First-principles data

SG4 run on Ba₃ZnO₄ in No. 167 finished: average volume per atom = 18.1 Å³ per atom
PET-OMat-S (machine-learned potential) run on ZnCd₃S₄ in No. 6 finished: average volume per atom = 24.6 Å³ per atom